Calculated properties

We ran DFT (r2SCAN) on a La(Sr) center in hexagonal SrPd5 (space group No. 191) (16.7% La-doped) and found that its density of states within about 0.4 eV of the Fermi level is 0.788 states/eV per atom. We ran DFT (PBEsol) on the (100) surface of GaBi (space group P4/nmm) (9.3 Å film) and found that its density of states within about 0.2 eV of the Fermi level is 0.406 states/eV per atom. When an isolated sheet of 1T-tantalum(IV) sulfide (space group No. 164) (1 layer thick) is calculated with rVV10, the cleavage energy is 0.47 J/m2. We ran WC on epsilon-Ag3Sn and found that its density of states within about 0.2 eV of the Fermi level is 0.278 states/eV per atom. We ran DFT (r2SCAN) on Sb substituting for Si in β-Y2Si2O7 (space group C2/m) (1 in 6) and found that its net spin moment of the cell is 1 μB and its largest spin moment on one atom is 0.230 μB. When monoclinic CsCrP2Te7 (space group No. 5) is calculated with DFT (PBE), the formation energy is -0.13 eV/atom. We ran PBE+D3(BJ) on a neutral v(S) center (site 4 of 4) in monoclinic W3MoS4Te4 (space group No. 6) (24-atom simulation cell, with respect to the elemental phases) and found that its formation energy is 2.83 eV. We ran PBE+D3(BJ) on a neutral v(O) center (next to 3 Al and 1 Ga) in monoclinic GaAlO3 (space group No. 12) (30-atom simulation cell, with respect to the elemental phases) (remark: doubtful: it includes the strain energy of another functional's geometry) and found that its formation energy is 5.17 eV. We ran DFT (PBE) on an Al(Si) center in monoclinic LaLuSi2O7 (space group No. 5) (16.7% Al-doped) and found that its net spin moment of the cell is 0.972 μB and its largest spin moment on one atom is 0.174 μB. When a La(Sr) center in tetragonal Sr2TiNbO6 (space group No. 87) (sublattice concentration 1/6) is calculated with vdW-DF2 (remark: doubtful: it includes the strain energy of another functional's geometry), the substitution energy is 0.25 eV. We ran DFT (PBEsol) on the (010) surface of CoCuSi2 (space group Pmn21) (5.2 Å film) and found that its mean distance to the nearest neighbour is 2.293 Å, its distance between the film's outermost nuclei is 3.959 Å and its shortest distance between two atoms is 2.232 Å. We ran DFT (PBEsol) on the (110) face of cubic Ba2AgSb (space group No. 225) (8.7 Å thick film) and found that its electron affinity is 2.80 eV.